Calculated properties

Task: estimate the r2SCAN+rVV10 result for DyBi [Fm-3m].
Answer: N(EF) 0.12 per eV per atom

Task: estimate the DFT-r2SCAN result for InMg6Zn6 [Immm, No. 71].
Answer: N(EF) 0.38 per eV per atom

Task: estimate the DFT-r2SCAN result for Hf3Pd [P4/mmm, No. 123].
Answer: N(EF) 0.87 per eV per atom

Task: estimate the DFT-r2SCAN result for La3PtIn [P21/m].
Answer: N(EF) 1.04 per eV per atom

Q: What does DFT-r2SCAN give for AsNNiNp [P4/nmm, No. 129]?
A: The N(EF) is 0.68 per eV per atom.

Q: What does r2SCAN+rVV10 give for La4OSb2 [I4/mmm, No. 139]?
A: The N(EF) is 0.74 per eV per atom.

Q: What does DFT-r2SCAN give for AuCa2Ga4Pd3 [P-4m2, No. 115]?
A: The N(EF) is 0.50 per eV per atom.

Task: estimate the DFT-r2SCAN result for CoMoZn2 [P4mm, No. 99].
Answer: N(EF) 0.29 per eV per atom

Task: estimate the DFT-r2SCAN result for Sr6InGa [I4/mmm].
Answer: N(EF) 0.72 per eV per atom

Q: What does DFT-r2SCAN give for AsSbSc4Se2 [P2/m, No. 10]?
A: The N(EF) is 0.46 per eV per atom.

Q: What does DFT-r2SCAN give for Ag2Ca3Rh [Cmmm, No. 65]?
A: The N(EF) is 0.41 per eV per atom.

Q: What does DFT-r2SCAN give for B6Nb3W2 [Cmmm, No. 65]?
A: The N(EF) is 0.34 per eV per atom.

Task: estimate the DFT-r2SCAN result for TiVCAs [P-3m1].
Answer: N(EF) 0.25 per eV per atom

Task: estimate the r2SCAN+rVV10 result for Br2Co2SeTe [Pmm2, No. 25].
Answer: N(EF) 0.16 per eV per atom

Q: What does DFT-r2SCAN give for Pd2Zn9Zr3 [Immm, No. 71]?
A: The N(EF) is 0.35 per eV per atom.

Q: What does DFT-r2SCAN give for IrY2Zn [P21/m, No. 11]?
A: The N(EF) is 0.73 per eV per atom.

Q: What does DFT-r2SCAN give for CaCuIrLa [Amm2, No. 38]?
A: The N(EF) is 0.52 per eV per atom.

Task: estimate the DFT-r2SCAN result for Ge2Mg3PtY3 [P-62m, No. 189].
Answer: N(EF) 0.29 per eV per atom

Q: What does DFT-r2SCAN give for Sc4IrZn [F-43m]?
A: The N(EF) is 0.89 per eV per atom.

Task: estimate the DFT-r2SCAN result for AsBaFRu [P4/nmm, No. 129].
Answer: N(EF) 0.17 per eV per atom

Task: estimate the DFT-r2SCAN result for B2Ni7Sc3 [P63/mmc, No. 194].
Answer: N(EF) 0.48 per eV per atom

Q: What does DFT-r2SCAN give for Ag4Al2In [P3m1, No. 156]?
A: The N(EF) is 0.27 per eV per atom.

Task: estimate the DFT-r2SCAN result for CuMg2Pt3 [Cmmm, No. 65].
Answer: N(EF) 0.28 per eV per atom

Q: What does r2SCAN+U+rVV10 give for Cu2SbBr6 [C2/m]?
A: The N(EF) is 0.38 per eV per atom.

Task: estimate the DFT-r2SCAN result for AsGe5Y8 [I-4, No. 82].
Answer: N(EF) 0.73 per eV per atom

Task: estimate the DFT-r2SCAN result for In5Mg2Rh3 [C2/c, No. 15].
Answer: N(EF) 0.28 per eV per atom

Q: What does DFT-r2SCAN give for BiGe3La2Pd4 [P-4m2, No. 115]?
A: The N(EF) is 0.57 per eV per atom.

Task: estimate the DFT-r2SCAN result for HfFeGa5 [P4/mmm].
Answer: N(EF) 0.36 per eV per atom

Q: What does DFT-r2SCAN give for LaMg5P4 [P-3m1, No. 164]?
A: The N(EF) is 0.15 per eV per atom.

Q: What does DFT-r2SCAN give for Ag5Ba6Zn [Cmmm, No. 65]?
A: The N(EF) is 0.96 per eV per atom.

Q: What does DFT-r2SCAN give for Ca6PdPt5 [Cmmm, No. 65]?
A: The N(EF) is 0.22 per eV per atom.

Q: What does DFT-r2SCAN give for RuPdPt2 [P4/mmm]?
A: The N(EF) is 1.24 per eV per atom.